Computed values

| compound | case | theory | remark | result |
|---|---|---|---|---|
| gaseous ReF4 | name: rhenium tetrafluoride | binary-encounter-Bethe (BEB) theory on G0W0 levels//ωB97X-D3(BJ) | not checked against measurements | Maxwellian electron-impact ionization rate coefficient at T_e = 2 eV 5.7e-17 m³/s; Maxwellian electron-impact ionization rate coefficient at T_e = 3 eV 6.9e-16 m³/s; Maxwellian electron-impact ionization rate coefficient at T_e = 5 eV 6.3e-15 m³/s; Maxwellian electron-impact ionization rate coefficient at T_e = 10 eV 4.4e-14 m³/s |
| gaseous ZnEtF | name: ethylfluorozinc | binary-encounter-Bethe (BEB) theory on G0W0 levels//ωB97X-D3(BJ) | not checked against measurements | Maxwellian electron-impact ionization rate coefficient at T_e = 2 eV 1.3e-16 m³/s; Maxwellian electron-impact ionization rate coefficient at T_e = 3 eV 1.3e-15 m³/s; Maxwellian electron-impact ionization rate coefficient at T_e = 5 eV 9.8e-15 m³/s; Maxwellian electron-impact ionization rate coefficient at T_e = 10 eV 5.8e-14 m³/s |
| gaseous InMeEt | name: ethyl(methyl)indium | binary-encounter-Bethe (BEB) theory on G0W0 levels//ωB97X-D3(BJ) | not checked against measurements | Maxwellian electron-impact ionization rate coefficient at T_e = 2 eV 9.7e-16 m³/s; Maxwellian electron-impact ionization rate coefficient at T_e = 3 eV 5.2e-15 m³/s; Maxwellian electron-impact ionization rate coefficient at T_e = 5 eV 2.6e-14 m³/s; Maxwellian electron-impact ionization rate coefficient at T_e = 10 eV 1.1e-13 m³/s |
| gaseous V(CF3)Cl3 | name: trichloro(trifluoromethyl)vanadium | binary-encounter-Bethe (BEB) theory on Hartree-Fock orbitals with an ωB97M-V threshold | not checked against measurements | Maxwellian electron-impact ionization rate coefficient at T_e = 2 eV 1.2e-16 m³/s |
| gaseous AlMeCl | name: chloro(methyl)aluminium | binary-encounter-Bethe (BEB) theory on G0W0 levels//ωB97X-D3(BJ) | not checked against measurements | Maxwellian electron-impact ionization rate coefficient at T_e = 2 eV 4.5e-16 m³/s; Maxwellian electron-impact ionization rate coefficient at T_e = 3 eV 3e-15 m³/s; Maxwellian electron-impact ionization rate coefficient at T_e = 5 eV 1.7e-14 m³/s; Maxwellian electron-impact ionization rate coefficient at T_e = 10 eV 8.2e-14 m³/s |
| gaseous GeCl2(C2H4) | name: dichloro(ethylene)germanium | binary-encounter-Bethe (BEB) theory on G0W0 levels//ωB97X-D3(BJ) | not checked against measurements | Maxwellian electron-impact ionization rate coefficient at T_e = 2 eV 4.5e-16 m³/s; Maxwellian electron-impact ionization rate coefficient at T_e = 3 eV 3.8e-15 m³/s; Maxwellian electron-impact ionization rate coefficient at T_e = 5 eV 2.5e-14 m³/s; Maxwellian electron-impact ionization rate coefficient at T_e = 10 eV 1.2e-13 m³/s |
| gaseous HONO | name: nitrous acid | binary-encounter-Bethe (BEB) theory on G0W0 levels//ωB97X-D3(BJ) | not checked against measurements | Maxwellian electron-impact ionization rate coefficient at T_e = 2 eV 3.7e-17 m³/s; Maxwellian electron-impact ionization rate coefficient at T_e = 3 eV 4.1e-16 m³/s; Maxwellian electron-impact ionization rate coefficient at T_e = 5 eV 3.6e-15 m³/s; Maxwellian electron-impact ionization rate coefficient at T_e = 10 eV 2.4e-14 m³/s |
| gaseous PbMe | name: methyllead | binary-encounter-Bethe (BEB) theory on G0W0 levels//ωB97X-D3(BJ) | not checked against measurements; too low, as an outer core shell is left out | Maxwellian electron-impact ionization rate coefficient at T_e = 2 eV 1.6e-15 m³/s; Maxwellian electron-impact ionization rate coefficient at T_e = 3 eV 7e-15 m³/s; Maxwellian electron-impact ionization rate coefficient at T_e = 5 eV 2.7e-14 m³/s; Maxwellian electron-impact ionization rate coefficient at T_e = 10 eV 9.2e-14 m³/s |
| gaseous Rh(Me-amd)(C2H4)2 | name: (N,N'-dimethylacetamidinato)bis(ethylene)rhodium | binary-encounter-Bethe (BEB) theory on G0W0 levels//ωB97X-D3(BJ) | not checked against measurements | Maxwellian electron-impact ionization rate coefficient at T_e = 2 eV 2.1e-15 m³/s; Maxwellian electron-impact ionization rate coefficient at T_e = 3 eV 1.2e-14 m³/s; Maxwellian electron-impact ionization rate coefficient at T_e = 5 eV 6.2e-14 m³/s; Maxwellian electron-impact ionization rate coefficient at T_e = 10 eV 2.8e-13 m³/s |
| gaseous Mo(MeCp)(CO) | name: carbonyl(methylcyclopentadienyl)molybdenum | binary-encounter-Bethe (BEB) theory on G0W0 levels//ωB97X-D3(BJ) | not checked against measurements; a ground state's spin is unsure | Maxwellian electron-impact ionization rate coefficient at T_e = 2 eV 2.6e-15 m³/s; Maxwellian electron-impact ionization rate coefficient at T_e = 3 eV 1.2e-14 m³/s; Maxwellian electron-impact ionization rate coefficient at T_e = 5 eV 5.4e-14 m³/s; Maxwellian electron-impact ionization rate coefficient at T_e = 10 eV 2.2e-13 m³/s |
| gaseous Sb(OEt)3 | name: triethoxoantimony | binary-encounter-Bethe (BEB) theory on G0W0 levels//ωB97X-D3(BJ) | not checked against measurements | Maxwellian electron-impact ionization rate coefficient at T_e = 2 eV 5.2e-16 m³/s; Maxwellian electron-impact ionization rate coefficient at T_e = 3 eV 4.6e-15 m³/s; Maxwellian electron-impact ionization rate coefficient at T_e = 5 eV 3.3e-14 m³/s; Maxwellian electron-impact ionization rate coefficient at T_e = 10 eV 1.8e-13 m³/s |
| gaseous InF2(OH) | name: difluoro(hydroxo)indium | binary-encounter-Bethe (BEB) theory on G0W0 levels//ωB97X-D3(BJ) | not checked against measurements | Maxwellian electron-impact ionization rate coefficient at T_e = 2 eV 5e-17 m³/s; Maxwellian electron-impact ionization rate coefficient at T_e = 3 eV 6.4e-16 m³/s; Maxwellian electron-impact ionization rate coefficient at T_e = 5 eV 5.9e-15 m³/s; Maxwellian electron-impact ionization rate coefficient at T_e = 10 eV 4e-14 m³/s |
| gaseous InMe2(acac) | name: (acetylacetonato)dimethylindium | binary-encounter-Bethe (BEB) theory on G0W0 levels//ωB97X-D3(BJ) | not checked against measurements | Maxwellian electron-impact ionization rate coefficient at T_e = 2 eV 7.1e-16 m³/s; Maxwellian electron-impact ionization rate coefficient at T_e = 3 eV 5.4e-15 m³/s; Maxwellian electron-impact ionization rate coefficient at T_e = 5 eV 3.4e-14 m³/s; Maxwellian electron-impact ionization rate coefficient at T_e = 10 eV 1.8e-13 m³/s |
| gaseous CClBrI2 | name: bromochlorodiiodomethane | binary-encounter-Bethe (BEB) theory on G0W0 levels//ωB97X-D3(BJ) | not checked against measurements | Maxwellian electron-impact ionization rate coefficient at T_e = 2 eV 8.8e-16 m³/s; Maxwellian electron-impact ionization rate coefficient at T_e = 3 eV 6.6e-15 m³/s; Maxwellian electron-impact ionization rate coefficient at T_e = 5 eV 3.8e-14 m³/s; Maxwellian electron-impact ionization rate coefficient at T_e = 10 eV 1.7e-13 m³/s |
| gaseous Ga(acac)2 | name: bis(acetylacetonato)gallium | binary-encounter-Bethe (BEB) theory on G0W0 levels//ωB97X-D3(BJ) | not checked against measurements | Maxwellian electron-impact ionization rate coefficient at T_e = 2 eV 2.1e-15 m³/s; Maxwellian electron-impact ionization rate coefficient at T_e = 3 eV 1e-14 m³/s; Maxwellian electron-impact ionization rate coefficient at T_e = 5 eV 5.1e-14 m³/s; Maxwellian electron-impact ionization rate coefficient at T_e = 10 eV 2.4e-13 m³/s |
| gaseous AlMe(NHMe) | name: methyl(methylamido)aluminium | binary-encounter-Bethe (BEB) theory on G0W0 levels//ωB97X-D3(BJ) | not checked against measurements | Maxwellian electron-impact ionization rate coefficient at T_e = 2 eV 7.6e-16 m³/s; Maxwellian electron-impact ionization rate coefficient at T_e = 3 eV 4.4e-15 m³/s; Maxwellian electron-impact ionization rate coefficient at T_e = 5 eV 2.3e-14 m³/s; Maxwellian electron-impact ionization rate coefficient at T_e = 10 eV 1e-13 m³/s |
| gaseous CuF(NH2) | name: amidofluorocopper | binary-encounter-Bethe (BEB) theory on G0W0 levels//ωB97X-D3(BJ) | not checked against measurements | Maxwellian electron-impact ionization rate coefficient at T_e = 2 eV 9.4e-17 m³/s; Maxwellian electron-impact ionization rate coefficient at T_e = 3 eV 9.2e-16 m³/s; Maxwellian electron-impact ionization rate coefficient at T_e = 5 eV 6.8e-15 m³/s; Maxwellian electron-impact ionization rate coefficient at T_e = 10 eV 3.9e-14 m³/s |
| gaseous HfF4(C2H4) | name: (ethylene)tetrafluorohafnium | binary-encounter-Bethe (BEB) theory on G0W0 levels//ωB97X-D3(BJ) | not checked against measurements | Maxwellian electron-impact ionization rate coefficient at T_e = 2 eV 6.9e-17 m³/s; Maxwellian electron-impact ionization rate coefficient at T_e = 3 eV 9.4e-16 m³/s; Maxwellian electron-impact ionization rate coefficient at T_e = 5 eV 9.2e-15 m³/s; Maxwellian electron-impact ionization rate coefficient at T_e = 10 eV 6.5e-14 m³/s |
| gaseous Ta(NtBu)F | name: (tert-butylimido)fluorotantalum | binary-encounter-Bethe (BEB) theory on G0W0 levels//ωB97X-D3(BJ) | not checked against measurements; spin-contaminated | Maxwellian electron-impact ionization rate coefficient at T_e = 2 eV 1.2e-15 m³/s; Maxwellian electron-impact ionization rate coefficient at T_e = 3 eV 6.8e-15 m³/s; Maxwellian electron-impact ionization rate coefficient at T_e = 5 eV 3.5e-14 m³/s; Maxwellian electron-impact ionization rate coefficient at T_e = 10 eV 1.6e-13 m³/s |
| gaseous TiCl3(OMe) | name: trichloro(methoxo)titanium | binary-encounter-Bethe (BEB) theory on G0W0 levels//ωB97X-D3(BJ) | not checked against measurements | Maxwellian electron-impact ionization rate coefficient at T_e = 2 eV 2.9e-16 m³/s; Maxwellian electron-impact ionization rate coefficient at T_e = 3 eV 3e-15 m³/s; Maxwellian electron-impact ionization rate coefficient at T_e = 5 eV 2.2e-14 m³/s; Maxwellian electron-impact ionization rate coefficient at T_e = 10 eV 1.2e-13 m³/s |
| gaseous NiF(iPr-amd) | name: (N,N'-diisopropylacetamidinato)fluoronickel | binary-encounter-Bethe (BEB) theory on Hartree-Fock orbitals with an ωB97M-V threshold | not checked against measurements | Maxwellian electron-impact ionization rate coefficient at T_e = 2 eV 5.5e-16 m³/s; Maxwellian electron-impact ionization rate coefficient at T_e = 3 eV 4e-15 m³/s; Maxwellian electron-impact ionization rate coefficient at T_e = 5 eV 2.7e-14 m³/s; Maxwellian electron-impact ionization rate coefficient at T_e = 10 eV 1.6e-13 m³/s |
| gaseous Ir(CO)2 | name: dicarbonyliridium | binary-encounter-Bethe (BEB) theory on G0W0 levels//ωB97X-D3(BJ) | not checked against measurements | Maxwellian electron-impact ionization rate coefficient at T_e = 2 eV 7.5e-16 m³/s; Maxwellian electron-impact ionization rate coefficient at T_e = 3 eV 4.6e-15 m³/s; Maxwellian electron-impact ionization rate coefficient at T_e = 5 eV 2.3e-14 m³/s; Maxwellian electron-impact ionization rate coefficient at T_e = 10 eV 1e-13 m³/s |
| gaseous Si(SiMe3)F2 | name: difluoro(trimethylsilyl)silicon | binary-encounter-Bethe (BEB) theory on G0W0 levels//ωB97X-D3(BJ) | not checked against measurements | Maxwellian electron-impact ionization rate coefficient at T_e = 2 eV 4.3e-16 m³/s; Maxwellian electron-impact ionization rate coefficient at T_e = 3 eV 3.3e-15 m³/s; Maxwellian electron-impact ionization rate coefficient at T_e = 5 eV 2.2e-14 m³/s; Maxwellian electron-impact ionization rate coefficient at T_e = 10 eV 1.2e-13 m³/s |
| gaseous RhS | name: rhodium monosulfide | binary-encounter-Bethe (BEB) theory on G0W0 levels//ωB97X-D3(BJ) | not checked against measurements | Maxwellian electron-impact ionization rate coefficient at T_e = 2 eV 9e-16 m³/s; Maxwellian electron-impact ionization rate coefficient at T_e = 3 eV 5.4e-15 m³/s; Maxwellian electron-impact ionization rate coefficient at T_e = 5 eV 2.6e-14 m³/s; Maxwellian electron-impact ionization rate coefficient at T_e = 10 eV 1e-13 m³/s |